Simulation summary

transition-state theory with Eckart tunneling on PBE0-D3(BJ)//ωB97X-D3(BJ) run on gas-phase oxidative addition Ru(acac)2(CO) + HCl → RuH(acac)2Cl(CO), acac: acetylacetonate (remark: the same calculation in ωB97M-V missed its lab check on rates; may be far slower at low pressure) finished: log10 of the high-pressure-limit rate constant (cm³ molecule⁻¹ s⁻¹) at 100 °C = -20.7, log10 of the high-pressure-limit rate constant (cm³ molecule⁻¹ s⁻¹) at 200 °C = -19.2, log10 of the high-pressure-limit rate constant (cm³ molecule⁻¹ s⁻¹) at 300 °C = -18.1, log10 of the high-pressure-limit rate constant (cm³ molecule⁻¹ s⁻¹) at 400 °C = -17.4
transition-state theory with Eckart tunneling on r2SCAN-D4//ωB97X-D3(BJ) (ωB97X-V for some structures) run on the gas-phase ligand exchange MoOF4 + AlH(CH3)2 → MoH(O)F3 + Al(CH3)2F (remark: not checked against measurements; in ωB97M-V at 300 °C it's limited by collisions, so only an upper bound; overstated, as the saddle lies below the reactants) finished: log10 of the high-pressure-limit rate constant (cm³ molecule⁻¹ s⁻¹) at 100 °C = -9.5, log10 of the high-pressure-limit rate constant (cm³ molecule⁻¹ s⁻¹) at 200 °C = -9.4, log10 of the high-pressure-limit rate constant (cm³ molecule⁻¹ s⁻¹) at 300 °C = -9.4, log10 of the high-pressure-limit rate constant (cm³ molecule⁻¹ s⁻¹) at 400 °C = -9.4